First-principles data

DFT (r2SCAN) run on Ti2SiC (P63/mmc), dilute Hg solute finished: enthalpy of dissolution per Hg atom = 0.85 eV, heat of solution of mercury at its solubility limit = 0.85 eV, misfit volume of Hg = 8.8 Å³
r2SCAN+U run on monoclinic As₂Ba₂MnO₈ (P2₁/c, no. 14) finished: mean atomic volume = 16.2 Å³ per atom
DFT (r2SCAN) run on YPt2Sn (P63/mmc), (10-16) surface finished: E_vac − EF = 3.55 eV
DFT (r2SCAN) run on thortveitite-type Cd₂O₇V₂ finished: O vacancy formation energy E_vac at the surface = 3.99 eV